First-principles data

Within r2SCAN shifted to the HSE06 gap, beta-TaON (P21/c) is found to have a refractive index in the long-wavelength limit of 2.68, a high-frequency dielectric constant of 7.16, a n(589 nm) of 2.81, a long-wavelength birefringence of 0.194, a birefringence (λ = 589 nm) of 0.240 and a ν_d of 17.

Co6 Fe1 Pt12 (R-3) was studied in r2SCAN, where its occupation n_3d per Fe atom equals 6.4, its barycentre of the filled part of the Fe 3d band referenced to the Fermi energy equals -3.78 eV, its occupation n_3d per Co atom equals 7.6, its barycentre of the filled part of the Co 3d band referenced to the Fermi energy equals -2.77 eV, its occupation n_5d per Pt atom equals 9.0 and its barycentre of the filled part of the Pt 5d band referenced to the Fermi energy equals -3.64 eV.

Within r2SCAN, B4 Eu3 H12 O3 (Cmc21) is found to have an occupation n_2p per B atom of 2.3, a centroid of the occupied B 2p PDOS (E_VBM = 0) of -6.22 eV, an occupation n_2p per O atom of 4.8 and a centroid of the occupied O 2p PDOS (E_VBM = 0) of -6.15 eV.

Within r2SCAN+U, Ca2 Cr1 O6 Ta1 (I4/m) is found to have a largest spin magnetic moment in an atom-centered sphere of 2.37 μ_B.